DFT results

| compound | case | functional | remark | result |
|---|---|---|---|---|
| oxidative addition reaction PtCl2(CO)2 + SiHCl3 → PtH(SiCl3)Cl2(CO)2 in the gas phase | - | ωB97M-V//ωB97X-D3(BJ) | this method missed its lab check on transition metals' reaction enthalpies | reaction enthalpy at 298 K 27.4 kJ/mol; Gibbs energy of reaction at 100 °C and 1 bar 89.7 kJ/mol; Gibbs energy of reaction at 200 °C and 1 bar 107.5 kJ/mol; Gibbs energy of reaction at 300 °C and 1 bar 125.1 kJ/mol; Gibbs energy of reaction at 400 °C and 1 bar 142.8 kJ/mol |
| gas-phase reaction Rh[MeC(NMe)2](CO)2 + NH2 → Rh(CH3NC(CH2)NCH3)(CO)2 + NH3 | Me-amd: N,N'-dimethylacetamidinate | ωB97M-V//ωB97X-D3(BJ) | this method missed its lab check on transition metals' reaction enthalpies | reaction enthalpy at 298 K -42.6 kJ/mol; Gibbs energy of reaction at 100 °C and 1 bar -41.4 kJ/mol; Gibbs energy of reaction at 200 °C and 1 bar -41.6 kJ/mol; Gibbs energy of reaction at 300 °C and 1 bar -41.8 kJ/mol; Gibbs energy of reaction at 400 °C and 1 bar -42.2 kJ/mol |
| homogeneous gas reaction RhCl3 + GeH3 → RhCl2 + GeH3Cl (abstraction route) | - | PBE0-D3(BJ)//ωB97X-D3(BJ) | the same calculation in ωB97M-V missed its lab check on transition metals' reaction enthalpies; a ground state's spin is unsure | reaction enthalpy at 298 K -211.5 kJ/mol |
| the gas-phase ligand exchange Cu(iPr-amd) + TiCl4 → CuCl + Ti(iPr-amd)Cl3 | iPr-amd: N,N'-diisopropylacetamidinate | r2SCAN-D4//ωB97X-D3(BJ) | not checked against measurements | reaction enthalpy at 298 K -56.9 kJ/mol |